Calculated properties

We ran PBEsol on AgYSe$_2$ in P3m1 and found that its hole effective mass (harmonic mean over directions) is 0.397 m₀, its Hill shear modulus is 15.60 GPa, its Young's modulus (Voigt–Reuss–Hill average) is 43.21 GPa, its single-crystal elastic constant C11 is 96.47 GPa, its single-crystal elastic constant C12 is 48.28 GPa and its single-crystal elastic constant C13 is 46.82 GPa. We ran r2SCAN on Sc$_4$As$_3$Se in Pm-3m (remark: without LO-TO splitting) and found that its top zone-centre optical mode is 246 cm^-1. We ran PET-OMAD-S (machine-learned potential) on ordered CdS$_{0.125}$Se$_{0.875}$ in P3m1 and found that its volume is 27.7 Å³/atom. We ran r2SCAN on W$_5$AlTa$_4$ in P4/mmm ((001) plane strained biaxially by +0.5%) (remark: without LO-TO splitting) and found that its top zone-centre optical mode is 346 cm^-1. When ZnAuNiY in R3m ((0001) plane strained biaxially by +1.5%) is calculated with r2SCAN, the lattice strain perpendicular to the (0001) planes is -1.867 %. We ran SevenNet-l3i5 (machine-learned potential) on MgLi$_2$Cl$_4$ in Cmmm and found that its enthalpy of formation is -1.87 eV/atom. We ran PBEsol on Al$_2$ZnV in I-4m2 and found that its volume is 14.1 Å³/atom. We ran r2SCANh on Cr2S3Se in P3m1 and found that its computed band-gap energy is 0.72 eV. We ran r2SCAN on AlIn$_5$N$_6$ in P3m1 and found that its computed band-gap energy is 0.37 eV. When B11 AgTi in P4/nmm is calculated with PBEsol (remark: doubtful), the Fermi velocity averaged over the Fermi surface is 3.742 10⁵ m/s. When WTiSi in Pmmn is calculated with r2SCAN, the computed band-gap energy is 0.00 eV. When LaCaNaH$_6$ in P3 is calculated with HSE06, the computed band-gap energy is 4.15 eV.